Computed values

- WPt2Ni, (100) film, about 10 Å thick ({110} on the underlying tetragonal axes), with Mn for the outermost Ni: r2SCAN magnetic moment per atom 0.37 μ_B/atom
- TaMn2S6 (C2/m), ultrathin sheet, 1 monolayer: PBEsol+SOC (remark: doubtful: the k-mesh, or the interpolation on it, may be too coarse) magnetic moment per atom 0.58 μ_B/atom
- K2OsBr6 (C2/m), (001) face, 11.9-Å-thick slab: HSE12 magnetic moment per atom 0.22 μ_B/atom
- MoFePtNi (I-4m2): HSE12s magnetic moment per atom 0.93 μ_B/atom
- Ba2CoN2 (C2/m): r2SCAN magnetic moment per atom 0.24 μ_B/atom
- La3Mn2N5 (Immm), (010) surface, 7.5 Å film: HSE06 (remark: not the ground state) magnetic moment per atom 0.51 μ_B/atom
- CoCu2Al (C2/m), (010) face, 6.7-Å-thick slab: HSE06 magnetic moment per atom 0.46 μ_B/atom
- monoclinic wolframite-type CuWO4: r2SCAN (remark: not the ground state) magnetic moment per atom 0.17 μ_B/atom
- VSn4Se10 (C2/m): rVV10 magnetic moment per atom 0.07 μ_B/atom
- Rh3Ni5 (Cmmm): PBEsol (remark: doubtful) magnetic moment per atom 0.23 μ_B/atom
- RhPd4Ni4 (I4/mmm), (110) face, 22.4-Å-thick slab: optPBE-vdW magnetic moment per atom 0.59 μ_B/atom
- MnNbO4 (I-4m2), (100) face, 7.8-Å-thick slab: PBEsol magnetic moment per atom 0.67 μ_B/atom
- Sc4HfZr3Ir4Co4 (P-43m): TASK magnetic moment per atom 0.27 μ_B/atom
- Co3NiCu3 (Imm2), (010) face, 3.5-Å-thick slab: r2SCAN magnetic moment per atom 0.94 μ_B/atom
- VW, film with its surfaces parallel to the (100) planes, film thickness ~8 Å: PBEsol magnetic moment per atom 0.32 μ_B/atom
- BaCaMn2O5 (P4/mmm): HSE06 (remark: not the ground state) magnetic moment per atom 0.89 μ_B/atom